Computed values

r2SCAN predicts that MoNbN in P4/nmm (spin-orbit: if heavy) has a phonon-limited resistivity at 300 K along the best direction of 10.02 μΩ cm, a ratio of the highest to the lowest resistivity by direction of 4.97, a phonon-limited resistivity at 77 K by Ziman's formula in r2SCAN, with any correction for spin-orbit coupling of 1.54 μΩ cm, a rise of the phonon-limited resistivity with temperature at 300 K in r2SCAN, with any correction for spin-orbit coupling of 0.396 % per K, a Drude lifetime of the electrons at 300 K in r2SCAN, with any correction for spin-orbit coupling of 11.4 fs and a plasma energy in r2SCAN, with any correction for spin-orbit coupling of 5.61 eV.